First-principles data

compound & case & theory & remark & result \\
\hline
isolated slab with 8 metal-atom layers built from bulk P42/nmc ZrO$_2$ in the (112) orientation & hkl in the 3.6 × 3.6 × 5.2 Å cell setting, 3 H$_2$O/37 Å² adsorbed on each face & one-shot HSE06 on r2SCAN+rVV10 orbitals and geometries & the same calculation in r2SCAN+rVV10 missed its lab check; it may have no barrier to the lower form; only metastable & surface energy (mean of both faces, relative to the crystal and free H2O at 0 K) -0.21 J m⁻²; mean H$_2$O uptake energy per molecule, relative to the adsorbate-free film (negative if downhill) -1.398 eV \\
isolated slab with 6 metal-atom layers built from bulk P42/nmc HfO$_2$ in the (110) orientation & indexing cell 3.6 Å × 3.6 Å × 5.2 Å, O-to-NH substitution density of 2 per 26 Å² per side & PBEsol on r2SCAN+rVV10 geometries & not checked against measurements; it may have no barrier to the lower form; only metastable & surface energy (mean of both faces, relative to the crystal and free NH3 and H2O at 0 K) 3.07 J m⁻²; excess energy over the bulk monoclinic (P21/c) polymorph and free NH$_3$ and H$_2$O molecules at 0 K 966.0 meV per cation \\
freestanding corundum-type Al$_2$O$_3$ (α phase, R-3c) nanosheet with (0001) faces and a thickness of 5 cation layers & indices in the a, b, c = 4.8, 4.8, 13.0 Å setting, adsorbate-free & PBEsol on r2SCAN+rVV10 geometries & not checked against measurements & surface energy (mean of both faces) 1.86 J m⁻²; energy relative to the bulk α (corundum, R-3c) phase 453.1 meV per cation; absolute vacuum-level difference between the two surfaces 0.01 eV \\
unsupported 6-cation-layer (001) slab cleaved from ferroelectric o-Hf$_{0.5}$Zr$_{0.5}$O$_2$ (Pca21) & polar axis c, Hf and Zr in alternate planes, at -3% biaxial strain, with 1 × (OH⁻ added on the positive face and H⁺ added on the negative face) per 25 Å² cell & one-shot HSE06 on r2SCAN+rVV10 orbitals and geometries & not checked against measurements & surface energy (mean of both faces, relative to the equally strained crystal and free H2O at 0 K) 1.22 J m⁻²; energy relative to the bulk monoclinic (P21/c) phase without strain and free H2O at 0 K 476.4 meV per cation; E$_{bulk}$(parent crystal, same strain) − E$_{bulk}$(monoclinic P21/c, unstrained) 160.8 meV per cation \\